Calculated properties

Crystal & Space group & System & Method & Work function [eV] \\
\hline
Sc$_2$Mn$_3$Fe & Cmcm & (112) surface plane & r2SCAN & 3.5 \\
WOs$_3$ & P6$_3$/mmc & (10-13) surface plane & r2SCAN & 4.7 \\
MnCu$_7$Al$_2$Si$_2$ & P2/c & (210) surface plane & r2SCAN & 4.4 \\
Nb$_3$Pd & Pm-3n & (321) surface plane & r2SCAN & 3.9 \\
MnP-type PtGe & Pnma & (011) surface & r2SCAN & 4.8 \\
HfMnAs & Pnma & (101) surface & r2SCAN & 3.8 \\
CsTi3Bi3 & Immm & (001) surface & r2SCAN & 2.0 \\
Mo3Fe & Pm-3n & (321) surface & PBEsol & 4.3 \\
ThMnAl & Imma & (301) surface plane & r2SCAN & 3.4 \\
vanadium(IV) sulfide (VS$_2$) & I-4m2 & (001) surface plane & r2SCAN+rVV10 & 5.7 \\
Fe$_5$Co$_4$Ge & R-3m & (11-20) surface plane & r2SCAN & 4.8 \\
Sc3HfH8 & Cmmm & (010) surface & r2SCAN & 2.4 \\
CoIr7 & Fm-3m & (110) surface & r2SCAN & 5.0 \\
NiB & Cmcm & (110) surface, no spin & r2SCAN & 4.8 \\